Computed values

1. O vacancy decorated with NH near the interface of amorphous HfO₂ on amorphous In₂O₃, 2.0 Å into the amorphous HfO2 from interface 1: r2SCAN meta-GGA (remark: one site in one model; a metastable level in HSE06; the passivant doesn't stay bonded at the defect; includes a wider rearrangement of the stack; the same calculation in HSE06 missed its lab check) +4/+3 trap level above the valence band edge of amorphous In₂O₃ 1.01 eV, +3/+2 trap level above the valence band edge of amorphous In₂O₃ 0.98 eV